First-principles data

When simple cubic bismuth (Pm3̄m, #221) is calculated with PBE, the bulk modulus K is 47 GPa. Experimentally, Bi (R-3m) has a bulk modulus of 31.3 GPa (cast).